Simulation summary

Calculations on Ni at the Σ9 (114)[1-10] symmetric tilt grain boundary in fcc Cu (one solute atom per 1.08 nm²) with r2SCAN (remark: only its sign was checked against measurements) yield a ΔW_sep per solute atom (Rice-Wang), solute at the most stable site of either fracture surface, negative for embrittlement of 0.06 eV and a ΔW_sep per unit area with the solute on its preferred fracture surface, at the most stable site of 0.01 J/m2.

Calculations on Ca at the Σ3 (112)[1-10] symmetric tilt grain boundary of bcc Mo (one solute atom per 0.73 nm²) with PBEsol (remark: only its sign in r2SCAN was checked against measurements) yield a Rice-Wang change in work of separation per solute atom, solute left in its as-cleaved position (negative if embrittling) of -3.53 eV.